DFT results

r2SCAN+rVV10 gives Cs2CdTe2 [Ibam] a density of 4.69 g/cm³, an energy above competing phases of -42 meV/atom and a cohesive energy of 2.67 eV/atom.
r2SCAN+rVV10 gives Y₃Cu₂Ga [P3̄m1, No. 164] a density of 6.03 g/cm³, an energy above competing phases of 39 meV/atom, a cohesive energy of 4.43 eV/atom and a states at Fermi level of 0.54 per eV per atom.
As measured, CoSi (P213) has a density of 6.5 g/cm³ (B20). DFT-r2SCAN gives B20 CoSi [P2₁3, No. 198] a density of 6.86 g/cm³, an energy above competing phases of -105 meV/atom, a cohesive energy of 5.18 eV/atom and a states at Fermi level of 0.14 per eV per atom.
r2SCAN+rVV10 predicts that Al2GeTe [P-3m1] has a density of 3.84 g/cm³, an energy above competing phases of 112 meV/atom and a cohesive energy of 3.65 eV/atom.
DFT (LDA) gives Ti₂Mo₂C₃ [C2/m, No. 12] a density of 7.07 g/cm³, an energy above competing phases of 16 meV/atom and a states at Fermi level of 0.35 per eV per atom.
DFT-r2SCAN predicts that Ni₇Cu₂ [P3̄m1, No. 164] has a density of 9.28 g/cm³, an energy above competing phases of 12 meV/atom, a cohesive energy of 4.47 eV/atom and a states at Fermi level of 0.98 per eV per atom.
DFT-r2SCAN gives Ra₂CuScO₄ [P4/mmm, No. 123] a density of 7.36 g/cm³, an energy above competing phases of -61 meV/atom and a cohesive energy of 5.47 eV/atom.
DFT-r2SCAN predicts that Ba₂AgO₃ [Immm, No. 71] has a density of 6.55 g/cm³, an energy above competing phases of -44 meV/atom and a cohesive energy of 4.62 eV/atom.
DFT-r2SCAN predicts that Sc₂WRu₃ [Cmmm, No. 65] has a density of 10.13 g/cm³, an energy above competing phases of 15 meV/atom, a cohesive energy of 6.29 eV/atom and a states at Fermi level of 0.26 per eV per atom.
DFT-r2SCAN predicts that V(SH)S [Pm] has a density of 3.00 g/cm³, an energy above competing phases of 90 meV/atom, a cohesive energy of 3.98 eV/atom and a states at Fermi level of 0.25 per eV per atom.
DFT-PBEsol predicts that Zr5C4 [I4/m] has a density of 6.55 g/cm³, an energy above competing phases of 30 meV/atom and a states at Fermi level of 0.25 per eV per atom.
r2SCAN+rVV10 predicts that Sr₈Bi₅Cl [I4̄, No. 82] has a density of 5.82 g/cm³, an energy above competing phases of 43 meV/atom and a cohesive energy of 3.43 eV/atom.
DFT-r2SCAN predicts that Ca₃Pd₂Zn₂P₄ [P3̄m1, No. 164] has a density of 4.54 g/cm³, an energy above competing phases of 14 meV/atom, a cohesive energy of 3.80 eV/atom and a states at Fermi level of 0.27 per eV per atom.
r2SCAN+U gives Ni₃O₄ [Cmmm, No. 65] a density of 5.75 g/cm³ and an energy above competing phases of 10 meV/atom.
DFT-r2SCAN gives LaB2C [R-3m] a density of 5.52 g/cm³, an energy above competing phases of 22 meV/atom, a cohesive energy of 6.50 eV/atom and a states at Fermi level of 0.30 per eV per atom.
r2SCAN+rVV10 gives Ba₃Hf₂O₇ [I4/mmm, No. 139] a density of 7.78 g/cm³, an energy above competing phases of -1 meV/atom and a cohesive energy of 6.93 eV/atom.
DFT-r2SCAN predicts that TiMnGe [P-62m] has a density of 6.36 g/cm³, an energy above competing phases of -95 meV/atom, a cohesive energy of 4.51 eV/atom and a states at Fermi level of 0.36 per eV per atom.
DFT-r2SCAN predicts that Ba₄Zr₃O₁₀ [I4/mmm, No. 139] has a density of 6.10 g/cm³, an energy above competing phases of 0 meV/atom and a cohesive energy of 6.66 eV/atom.
r2SCAN+rVV10 predicts that Zn₂GeSe₄ [I4̄2m, No. 121] has a density of 5.14 g/cm³, an energy above competing phases of 5 meV/atom and a cohesive energy of 3.20 eV/atom.
Experimentally, Ti2SnC (P63/mmc) has a density of 6.36 g/cm³. DFT-r2SCAN predicts that Ti₂SnC MAX phase [P6₃/mmc, No. 194] has a density of 6.31 g/cm³, an energy above competing phases of -40 meV/atom, a cohesive energy of 5.84 eV/atom and a states at Fermi level of 0.43 per eV per atom.
DFT-r2SCAN predicts that Ta₂GaSi [P6₃/mmc, No. 194] (no spin) has a density of 10.98 g/cm³, a cohesive energy of 5.89 eV/atom and a states at Fermi level of 0.477 per eV per atom.
DFT-r2SCAN gives Pt₅Cu₄ [I4/mmm, No. 139] a density of 16.45 g/cm³, an energy above competing phases of 55 meV/atom, a cohesive energy of 4.99 eV/atom and a states at Fermi level of 0.55 per eV per atom.
r2SCAN+rVV10 predicts that CuC₆N₅H₄ [P1̄, No. 2] has a density of 2.19 g/cm³, an energy above competing phases of 272 meV/atom and a cohesive energy of 5.11 eV/atom.
r2SCAN+rVV10 gives SrCu₂As₂ [I4/mmm, No. 139] a density of 6.47 g/cm³, an energy above competing phases of 14 meV/atom, a cohesive energy of 3.87 eV/atom and a states at Fermi level of 0.35 per eV per atom.